PET-OMAD-S (machine-learned potential) gives CaMgZn2Se4 in Amm2 a volume of 27.4 Å³ per atom.
hybrid DFT (HSE06) gives the CrAsTe(100) surface in Pca21 (thickness t = 6.3 Å) a mean distance to the nearest neighbour of 2.519 Å, a distance between the film's outermost nuclei of 4.696 Å and a shortest distance between two atoms of 2.458 Å.